DFT results

DFT (r2SCAN) run on InGeF₇ (P2₁, #4), T = 300 K finished: phonon frequency below which 50% of the heat is carried for a grain size of 100 nm = 67 cm^-1, phonon frequency below which 90% of the heat is carried for a grain size of 100 nm = 457 cm^-1
r²SCAN+U run on BaCrAs₂O₈ (C2/m, #12), T = 300 K finished: phonon frequency below which 50% of the heat is carried for a grain size of 100 nm = 117 cm^-1, phonon frequency below which 90% of the heat is carried for a grain size of 100 nm = 366 cm^-1
DFT (r2SCAN) run on diopside (calcium magnesium metasilicate) (C2/c, #15), T = 600 K finished: phonon frequency below which 50% of the heat is carried for a grain size of 100 nm = 132 cm^-1, phonon frequency below which 90% of the heat is carried for a grain size of 100 nm = 499 cm^-1
DFT (r2SCAN) run on bismuth scandate (BiScO₃) (R3̄, #148), T = 300 K finished: phonon frequency below which 50% of the heat is carried for a grain size of 100 nm = 63 cm^-1, phonon frequency below which 90% of the heat is carried for a grain size of 100 nm = 325 cm^-1
r²SCAN+rVV10 run on platinum(IV) sulfide (PtS₂) (P6₃mc, #186), T = 300 K finished: phonon frequency below which 50% of the heat is carried for a grain size of 100 nm = 95 cm^-1, phonon frequency below which 90% of the heat is carried for a grain size of 100 nm = 150 cm^-1
DFT (r2SCAN) run on Zr3O3N2 (Cmcm), at 300 K finished: phonon frequency below which 50% of the heat is carried for a grain size of 100 nm = 103 cm^-1, phonon frequency below which 90% of the heat is carried for a grain size of 100 nm = 273 cm^-1
r²SCAN+U run on GaGeMoO6 (P42nm), at 300 K finished: phonon frequency below which 50% of the heat is carried for a grain size of 100 nm = 129 cm^-1, phonon frequency below which 90% of the heat is carried for a grain size of 100 nm = 273 cm^-1
DFT (r2SCAN) run on ZnSrPF (P4/nmm, #129), T = 300 K finished: phonon frequency below which 50% of the heat is carried for a grain size of 100 nm = 76 cm^-1, phonon frequency below which 90% of the heat is carried for a grain size of 100 nm = 164 cm^-1